Calculated properties

SevenNet-l3i5 (machine-learned potential) predicts that the neutral F interstitial in wurtzite SiC (48-atom supercell, Si-rich conditions) has an E_f of 1.34 eV.
PBEsol predicts that a neutral In-on-As antisite in ordered In0.5Al0.5As0.5Sb0.5 (space group R3m) (28-atom supercell, elemental reference states) has an E_f of 1.00 eV.
WC gives a neutral S vacancy (site 1 of 2) in Si2TeS3 (space group C2) (36-atom cell, from the pure elements) (remark: doubtful: it includes the strain energy of another functional's geometry) an E_f of 2.22 eV.
PBE+D3(BJ) predicts that a neutral N interstitial in SrCa3Pb12 (space group Im-3m) (32-atom cell, from the pure elements) (remark: doubtful: it includes the strain energy of another functional's geometry) has an E_f of 3.12 eV.
LDA gives a neutral vacancy on the Mg sublattice in ordered Mg0.5Zn0.5O (space group Pmn2_1) (32-atom supercell, elemental reference states) (remark: doubtful: it includes the strain energy of another functional's geometry) an E_f of 8.76 eV.
PET-OMat-S (machine-learned potential) gives a neutral Ge vacancy (site 6 of 6) in Ge6Si (space group C2/m) (56-atom cell, Si-rich) an E_f of 2.41 eV.
PBEsol gives a neutral C interstitial in WC-type NbN (space group P-6m2) (36-atom cell, Nb-rich) an E_f of 5.29 eV.
PBE predicts that the neutral Li interstitial in Bi2Te3 (space group R-3m) (Bi-rich chemical potentials, 35 atoms per supercell, biaxial ε∥ = +1% in (0001)) (remark: doubtful: it includes the strain energy of another functional's geometry) has an E_f of -0.67 eV.
MACE-MPA-0+D3(BJ) (machine-learned potential) predicts that a neutral Br-on-Si antisite in Sr4SiIBr3 (space group P-43m) (36-atom supercell, elemental reference states) has an E_f of -2.40 eV.
MACE-MPA-0 (machine-learned potential) predicts that a neutral vacancy on the Al sublattice in Al2Pd3 (space group I4/mmm) (25-atom supercell, Al-rich conditions) has an E_f of 2.16 eV.
SevenNet-0 (machine-learned potential) predicts that a neutral Ni-on-Al antisite in CoNi3Al4 (space group Im-3m) (32-atom supercell, elemental reference states) has an E_f of 0.87 eV.
MACE-MPA-0 (machine-learned potential) predicts that a neutral vacancy on the Ge sublattice (next to 4 Si) in ordered Sn0.1Si0.4Ge0.5 (space group Cm) (30-atom supercell, elemental reference states) has an E_f of 1.20 eV.
PBE gives a neutral Al-on-N antisite in Sc3AlN (space group Pm-3m) (40-atom supercell, elemental reference states) (remark: doubtful: it includes the strain energy of another functional's geometry) an E_f of 10.27 eV.
PBEsol gives a neutral Cu vacancy in CuAl7 (space group Pmmm) (32-atom cell, Al-rich) an E_f of 0.74 eV.
PBEsol predicts that a neutral Si vacancy in C54 TiSi2 (space group Fddd) (36-atom cell, Ti-rich) has an E_f of 1.85 eV.
LDA predicts that a neutral Te-on-Sb antisite in GeBi2Sb2Te7 (space group P-3m1) (36-atom supercell, elemental reference states) (remark: doubtful) has an E_f of 0.87 eV.
PBEsol predicts that a neutral Al-on-In antisite in ordered In0.5Al0.5P (space group Pmc2_1) (32-atom supercell, elemental reference states) has an E_f of -0.68 eV.
PBE gives a neutral vacancy on the Ir sublattice in IrO2 (space group P4_2/mnm) (24-atom supercell, Ir-rich conditions) an E_f of 2.81 eV.
LDA predicts that a neutral Al vacancy (next to 10 Al and 2 Co) in CoAl5 (space group P2/m) (36-atom cell, Al-rich) (remark: doubtful: it includes the strain energy of another functional's geometry) has an E_f of 0.78 eV.
PBE+D3(BJ) gives a neutral vacancy on the Bi sublattice in Bi2Te2Se (space group R-3m) (35-atom supercell, elemental reference states) an E_f of 2.70 eV.
rev-vdW-DF2 gives a neutral vacancy on the N sublattice (site 1 of 3) in ordered Sc0.8In0.2N (space group R-3m) (30-atom supercell, elemental reference states) (remark: doubtful: it includes the strain energy of another functional's geometry) an E_f of 3.89 eV.
PBEsol predicts that a neutral O interstitial in β-Si3N4 (space group P63/m) (28-atom cell, Si-rich) has an E_f of 1.42 eV.
PET-OMat-S (machine-learned potential) gives a neutral vacancy on the Ge sublattice (next to 3 Te) in ordered Sn0.2Ge0.8S0.2Te0.8 (space group Cm) (30-atom supercell, elemental reference states) an E_f of 0.14 eV.
PBEsol predicts that the neutral Li interstitial in ordered Hf0.5Zr0.5O2 (space group I4_1/a) (24-atom supercell, elemental reference states) has an E_f of 1.73 eV.
PBE+D4 gives a neutral Bi vacancy (next to 2 Se and 4 Te) in Bi2Sb2Te5Se (space group P1) (30-atom cell, from the pure elements) (remark: doubtful: it includes the strain energy of another functional's geometry) an E_f of 2.40 eV.
PBE predicts that a neutral Al-on-P antisite in In2AlPAs2 (space group Cm) (36-atom cell, from the pure elements) (remark: doubtful) has an E_f of 2.74 eV.
MACE-MPA-0+D3(BJ) (machine-learned potential) gives a neutral vacancy on the Al sublattice in LaYAl2O6 (space group R32) (40-atom supercell, elemental reference states) an E_f of 11.75 eV.
PET-OMAD-S (machine-learned potential) gives a neutral W-on-Mo antisite (site 2 of 2) in NbWMo2S8 (space group Pmm2) (24-atom supercell, elemental reference states) (remark: doubtful: it includes the strain energy of another functional's geometry) an E_f of 0.17 eV.
LDA gives a neutral Zr-on-Sr antisite in SrZrAs2 (space group R-3m) (28-atom supercell, elemental reference states) (remark: doubtful: it includes the strain energy of another functional's geometry) an E_f of 1.23 eV.
r2SCAN predicts that a neutral Si-on-C antisite (next to 1 Hf and 3 Si) in HfSiC2 (space group P3m1) (32-atom supercell, elemental reference states) has an E_f of 1.77 eV.
r2SCAN predicts that a neutral vacancy on the Ag sublattice in Ag3Cd (space group P6_3/mmc) (24-atom supercell, Ag-rich conditions) has an E_f of 0.56 eV.
SevenNet-0 (machine-learned potential) predicts that a neutral vacancy on the Hf sublattice (site 2 of 2) in ordered Mg0.5Zn0.5HfO3 (space group R3) (40-atom supercell, elemental reference states) has an E_f of 15.12 eV.